Simulation summary

## NH2* → NH* + H* on Rh(111) precovered with 6.0 × 10¹⁴ NH cm⁻², lateral cell area: 1.01 nm²
RPBE//rev-vdW-DF2 results
remark: not checked against measurements
ΔEr (each adsorbed species calculated separately): 0.13 eV

## amorphous SiO2 surface with 1.4 free OH/nm², etch step (*O)3SiF + HF(g) + H2O(g) → (*O)2SiF2 + *OH + H2O(g) (HF breaking the Si-O back bond, with H2O as the proton's relay), Si center, neighbors before reaction F (1.58 Å), O (1.62 Å), O (1.64 Å) and O (1.66 Å), scission of the 1.66 Å bond, 1.45 nm² cell
rev-vdW-DF2//r²SCAN+rVV10 results
remark: not checked against measurements; one patch of a glass that a learned potential made; one site of one small amorphous model; the surface is metastable, as it has a lower form
reaction energy from separated reactants to separated products at the most favorable site found: -1.69 eV
energy change on forming the adsorbed products from the separated reactants: -2.12 eV

## reaction Co(iPr-dad)* → Co(CH3CH(CH3)NCHCHNC(CH3)CH3)* + H* on Al/Co-terminated CoAl(110), iPr-dad: 1,4-diisopropyl-1,4-diazabutadiene
RPBE//rev-vdW-DF2 results
remark: this method puts whole depositions too far uphill
ΔEr (each adsorbed species calculated separately): -0.41 eV

## formation of Ru(CH3C(CH2)CH3)Cl3* and H* from Ru(CH3CH(CH2)CH3)Cl3* on the Al-terminated (100) facet of RuAl
optB88-vdW//rev-vdW-DF2 results
remark: this method puts whole depositions too far uphill
ΔEr (each adsorbed species calculated separately): -0.08 eV

## decomposition of surface-bound Rh(C2H5) to Rh* and C2H5* on Al/Rh-terminated RhAl (110)
optB88-vdW//rev-vdW-DF2 results
remark: this method puts whole depositions too far uphill
ΔEr (each adsorbed species calculated separately): 0.39 eV

## the reaction Ru(EtCp)2* + O* → Ru(cyclo[C(CHCH3)CHCHCHCH])(EtCp)* + OH* on Ru(0001)
RPBE//rev-vdW-DF2 results
remark: this method puts whole depositions too far uphill
ΔEr (each adsorbed species calculated separately): -0.23 eV

## SiI3N(CH3)2* dissociation to N(CH3)2* + SiI3* on NbSi2(10-12)-Si
RPBE//rev-vdW-DF2 results
remark: not checked against measurements
ΔEr (each adsorbed species calculated separately): -1.18 eV

## CH3N_ads → CH3_ads + N_ads on aluminum-terminated Al3Ti(110)
rev-vdW-DF2 results
remark: not checked against measurements
ΔEr (each adsorbed species calculated separately): 0.15 eV

## Ni(C2H5)Cl* + H* -> NiCl* + C2H6* on Al/Ni-terminated NiAl (110)
rev-vdW-DF2 results
remark: this method puts whole depositions too far uphill
ΔEr (each adsorbed species calculated separately): -0.19 eV

## elementary step CH2C* → CHC* + H* on I-covered Ir(111) with 3.9 preadsorbed I atoms per nm², lateral cell area: 1.03 nm²
RPBE//rev-vdW-DF2 results
remark: not checked against measurements
ΔEr (each adsorbed species calculated separately): 1.01 eV

## Si36N22C28H54 model of a-SiCN:H at 39 at% H, reaction Si-CH3 + CH3OH → Si-OCH3 + CH4 of one molecule with one Si-CH3 bond, attack on Si bonded to 3 N and 1 C, cleaving one typical 1.86 Å bond to C that carries 3 H and 1 Si, at 109°, 112° and 113° to that bond
rev-vdW-DF2 on r²SCAN+rVV10 geometries results
remark: the same calculation in r2SCAN+rVV10 missed its lab check on reaction energies; the glass is a bond-switching model
E(reacted glass) + E(gas-phase by-product) − E(pristine glass) − E(gas-phase reactant): -1.28 eV

## AlH(CH3)2I_ads → AlH(CH3)2_ads + I_ads on aluminum-terminated Al3Ta(110)
r²SCAN+rVV10//rev-vdW-DF2 results
remark: this method puts whole depositions too far uphill
ΔEr (each adsorbed species calculated separately): -0.52 eV